First-principles data

At the PBEsol level, BaMg2P2 (space group Fddd, orthorhombic) shows a bulk modulus of 53 GPa. According to PBEsol, TiNb5Sb2 (space group P-4m2, tetragonal) has a bulk modulus of 177 GPa. According to PBEsol, ordered Si0.5Ge0.125Sn0.375 (space group Cm, monoclinic) has a bulk modulus of 65 GPa. According to EAM (force field), TiW2Co (space group Imm2, orthorhombic) has a bulk modulus of 214 GPa. At the MACE-MPA-0 (machine-learned potential) level, Pb2Sn2SeTe3 (space group R3m, rhombohedral) shows a bulk modulus of 32 GPa. At the HSE06 level, BaLaCu4 (space group P6/mmm, hexagonal) shows a bulk modulus of 45 GPa. According to r2SCAN, Ti3RuZnCd (space group I4/mmm, tetragonal) has a bulk modulus of 139 GPa. At the PBEsol level, Zn3STe2 (space group Cmc2_1, orthorhombic) shows a bulk modulus of 58 GPa. At the PBEsol level, SrNiSi2 (space group R-3m, rhombohedral) shows a bulk modulus of 87 GPa. According to PET-MAD-S 1.6 (machine-learned potential), TiNbRu6 (space group P4/mmm, tetragonal) has a bulk modulus of 233 GPa. At the PBEsol level, MgPtPdSn (space group F-43m) shows a bulk modulus of 141 GPa. At the PET-OMat-S (machine-learned potential) level, Fe6Ni3Si2Ge (space group Imm2, orthorhombic) shows a bulk modulus of 179 GPa. According to MACE-MPA-0 (machine-learned potential), Ca3Al4Sn2 (space group P-62m, hexagonal) has a bulk modulus of 46 GPa. According to PBEsol, PbH4O2BrCl (space group Cm, monoclinic) has a bulk modulus of 9 GPa. At the PBEsol level, SrZnSi3 (space group I4mm, tetragonal) shows a bulk modulus of 73 GPa. According to PBEsol, Cs2La2ZnCdSe6 (space group Amm2, orthorhombic) has a bulk modulus of 22 GPa.